Calculated properties

crystal & space group & system & functional & isomer shift (IS) at the Sn site relative to CaSnO3 or SnO2 [mm/s] & Mössbauer quadrupole splitting of tin [mm/s] & electric field gradient Vzz at Sn [×10²¹ V/m²] & quadrupole asymmetry parameter for tin \\
\hline
SnMg14Si & P-6m2, hexagonal & Sn-119 Mossbauer data & r2SCAN meta-GGA & 2.26 & -0.30 & 3.60 & 0.00 \\